When a step-edge kink (close-packed B step with triangular microfacets) on the (111) facet of Cu (Fm-3m) (calculated on vicinal (13 15 7) with 7.3 Å wide terraces and a kink–kink distance of 8.8 Å, no reconstruction) is calculated with RPBE on rescaled PBEsol geometries (remark: the same calculation in r2SCAN+rVV10 missed its lab check; not converged with the slab's thickness or the k-mesh), the formation energy per kink is 108 meV, the mean thermal kink spacing x<sub>0</sub> (independent-kink estimate, 25 °C) is 8.6 nm, the mean thermal kink spacing x<sub>0</sub> (independent-kink estimate, 200 °C) is 2.0 nm and the mean thermal kink spacing x<sub>0</sub> (independent-kink estimate, 400 °C) is 1.1 nm.